According to HSE06@PBE, the (010) surface of In2GaAl2As5 in Cm (8.3 Å film) has an electron affinity of 3.8 eV.